Crystal	System	Theory	Remark	Reaction energy of the ligand's uptake [eV]
clean (100) surface of MgO	reaction MgCl2(N2H4)* + N2H4(g) → MgCl2(N2H4)2* at a top Mg atom (originally bonded to 5 O), 1.41 nm² supercell	HSE06-D3(BJ)//r2SCAN+rVV10	not checked against measurements; a state may be metastable	-1.17
CuBr (110)	reaction Cu* + pyridine(g) → Cu(py)* (py = pyridine) at a top Cu atom (originally bonded to 3 Br), 1.78 nm² supercell	HSE06-D3(BJ)//r2SCAN+rVV10	not checked against measurements; the whole slab distorted, so it may not be the real surface	-1.15
HfF4 (-111)	reaction Hf(OCH3)3* + F* + Si(CH3)3(OCH3)(g) → Hf(OCH3)4* + SiF(CH3)3(g) at a top Hf atom (originally bonded to 6 F), 1.78 nm² supercell	HSE06-D3(BJ)//r2SCAN+rVV10	not checked against measurements; a state may be metastable	-0.03
fluorinated β-Ga2O3(010), with 11.6 F per nm²	reaction Ga(THF)* + THF(g) → Ga(THF)2* at a top Ga atom (originally bonded to 3 F and 2 O), 1.37 nm² cell	r2SCAN+rVV10	not checked against measurements; a state may be metastable; the surface is metastable, as it has a lower form	-0.17
MnCl2 (10-14)	reaction Mn* + PF3(g) → Mn(PF3)* at a top Mn atom (originally bonded to 5 Cl), 1.58 nm² supercell	rev-vdW-DF2//r2SCAN+rVV10	not checked against measurements	-0.32
amorphous HfOF2 model	reaction Hf* + F* + Zn(C2H5)2(g) → Hf(C2H5)* + ZnF(C2H5)(g) at a top Hf atom (originally bonded to 6 F), 1.39 nm² supercell	r2SCAN+rVV10	not checked against measurements; a state may be metastable; one site of one small amorphous model	1.08
α-AlF3 (01-12) surface with one additional AlF3 unit on it	reaction Al* + F* + Hdmae(g) → Al(dmae)* + HF(g) (dmae = 2-dimethylaminoethoxide) at the added Al atom (originally bonded to 5 F), 1.92 nm² supercell	rev-vdW-DF2//r2SCAN+rVV10	not checked against measurements	-0.95
ScF3(100) at its sixfold site	reaction Sc* + F* + Si(CH3)3(OCH3)(g) → Sc(OCH3)* + SiF(CH3)3(g) at a top Sc atom (originally bonded to 6 F), 1.62 nm² cell	rev-vdW-DF2//r2SCAN+rVV10	not checked against measurements	-0.17
HfF4(-111)	reaction Hf* + F* + CH3OH(g) → Hf(OCH3)* + HF(g) at a top Hf atom (originally bonded to 6 F), 1.78 nm² cell	r2SCAN+rVV10	not checked against measurements	0.06
F-covered monoclinic HfO2(-111), 18.3 F atoms/nm²	reaction HfH3* + F* + H2(g) → HfH4* + HF(g) at a top Hf atom (originally bonded to 6 F; already out on the surface, 6.3 Å from its lattice site), reconstructed surface, 1.31 nm² cell	r2SCAN+rVV10	not checked against measurements; includes a rearrangement of the surface; the last uptake includes an O atom's return to its site; the surface has many rebuilt forms, and lower ones may exist; the surface is metastable, as it has a lower form	2.13
GeO2 (rutile, P4₂/mnm, clean (110) surface)	reaction Ge(acac)3* + Hacac(g) → Ge(acac)4* + H* (on O) at a top Ge atom (originally bonded to 5 O), 1.43 nm² supercell	rev-vdW-DF2//r2SCAN+rVV10	not checked against measurements; crowded by its periodic images; sensitive to the slab's thickness	-0.06
amorphous ZrF4 model	reaction Zr(NMe2)2* + F* + Ga(NMe2)3(g) → Zr(NMe2)3* + GaF(NMe2)2(g) at a top Zr atom (originally bonded to 6 F), 1.39 nm² supercell	RPBE//r2SCAN+rVV10	not checked against measurements; a state may be metastable; one site of one small amorphous model	0.41